## wurtzite AlN (space group P63mc), vacancy of N, charge -2, spin 1/2, about Cs symmetry, nucleus: Al with 3 N at 2.02 to 2.04 Å, with the most spin
PBEsol on HSE06 geometries results
remark: the isotropic part lacks core polarization
²⁷Al isotropic hyperfine coupling constant: 7.74 MHz
²⁷Al anisotropic hyperfine constant b (A∥ = a + 2b): -10.3 MHz

## α-Al2O3 (space group R-3c), Ge on Al's site next to interstitial H, charge +1, spin 1/2, about C1 symmetry, nucleus: Al with 6 O at 1.83 to 1.99 Å, 3.45 Å from the atom with the most spin
DD-PBE0 on HSE06 geometries results
remark: this charge is never the stable one; the isotropic part lacks core polarization
²⁷Al isotropic hyperfine coupling constant: 11.6 MHz
²⁷Al anisotropic hyperfine constant b (A∥ = a + 2b): 1.35 MHz